Ge3S5Se [Cm] / r²SCAN+D3(BJ) / mean distance between the germanium site and the 6 closest atoms: 2.428 angstrom
RbIrSe2 [R3m] / TM / V/N: 24 Å³ per atom
NbSi3C4 [Cm] / r²SCAN / theoretical band gap: 0.0 eV
Nb2RuAg [P4/mmm] / GGA-PBEsol / θ_D from the mean sound velocity: 372.3 K
Hg2Mg3S2Te3 [R3m] / r²SCAN / theoretical density: 5.083 g/cm³ / mean NN distance: 2.625 angstrom / unit-cell parameter a: 4.398 angstrom / c: 53.87 angstrom / average distance from the Mg site to its first coordination shell: 2.672 angstrom
LaAu2ZnAl2 [P-3m1] / WC / V/N: 20 Å³ per atom
AgSb3 [P4/mmm], on the lattice of AgIn3 / HSEsol+SOC / density of states N(E) averaged over approximately E_F ± 0.2 eV: 0.381 states/eV per atom / ⟨v_F⟩: 10.09 10⁵ m/s
PtAu5 [Cmmm], -2.4% biaxial strain in the (100) plane / r²SCAN / V/N: 17 Å³ per atom